First-principles data

Crystal & System & Method & Remark & Total electron-impact ionization cross section at 70 eV [Å²] & Total electron-impact ionization cross section at 100 eV [Å²] & Total electron-impact ionization cross section at 200 eV [Å²] & Total electron-impact ionization cross section at 500 eV [Å²] & Total electron-impact ionization cross section at 1000 eV [Å²] \\
\hline
gaseous MgH(OEt) & name: ethoxohydridomagnesium & binary-encounter-Bethe (BEB) theory on Hartree-Fock orbitals with an ωB97M-V threshold & not checked against measurements & 10.2 & 9.92 & 7.84 & 4.58 & 2.77 \\
gaseous Re(O)H & name: hydridooxorhenium & binary-encounter-Bethe (BEB) theory on G0W0 levels//ωB97X-D3(BJ) & not checked against measurements; a ground state's spin is unsure & 8.05 & 7.82 & 6.28 & 3.75 & 2.29 \\
gaseous Ge(hmds)(OH) & name: (bis(trimethylsilyl)amido)(hydroxo)germanium & binary-encounter-Bethe (BEB) theory on Hartree-Fock orbitals with an ωB97M-V threshold & not checked against measurements & 30.1 & 29.1 & 22.8 & 13.3 & 7.99 \\
gaseous Ge(NHMe)4 & name: tetrakis(methylamino)germane & binary-encounter-Bethe (BEB) theory on G0W0 levels//ωB97X-D3(BJ) & not checked against measurements & 26.7 & 25.9 & 20.5 & 11.9 & 7.22 \\